{"formula": "gaseous Sn(tBu)(NMe2)2", "case": "name: (tert-butyl)bis(dimethylamido)tin", "xc": "binary-encounter-Bethe (BEB) theory on Hartree-Fock orbitals with an ωB97M-V threshold", "remark": "not checked against measurements", "electron-impact TICS at 8 eV [Å²]": 0.274, "electron-impact TICS at 10 eV [Å²]": 0.923, "electron-impact TICS at 12 eV [Å²]": 2.05, "electron-impact TICS at 15 eV [Å²]": 4.51, "electron-impact TICS at 20 eV [Å²]": 10.9, "electron-impact TICS at 30 eV [Å²]": 20.6}
{"formula": "dissociation of gaseous As(CF3)3⁻ into As(CF3)2 and CF3⁻", "xc": "ωB97M-V//ωB97X-D3(BJ)", "remark": "not checked against measurements", "dissociation energy at 0 K [eV]": 1.70}
{"formula": "N4Si3", "sg": "P63/m", "case": "structure type β-Si3N4, shear loading on (01-10) parallel to [0001], other σij = 0", "xc": "r²SCAN", "normal strain εn across the shear plane at γ = 1.4% [%]": 0.0, "normal strain εn across the shear plane at γ = 3.5% [%]": 0.0, "normal strain εn across the shear plane at γ = 7% [%]": 0.0, "normal strain εn across the shear plane at γ = 10.5% [%]": -0.1, "normal strain εn across the shear plane at γ = 14% [%]": -0.2, "normal strain εn across the shear plane at γ = 17.5% [%]": -0.3}
{"formula": "gas-phase ion-pair process e⁻ + (CF3)2CO → CF3CO⁺ + CF3⁻ + e⁻", "case": "parent molecule: hexafluoroacetone", "xc": "B2GP-PLYP-D3(BJ)//ωB97X-D3(BJ)", "remark": "not checked against measurements", "Eth (thermochemical, 0 K) [eV]": 10.30}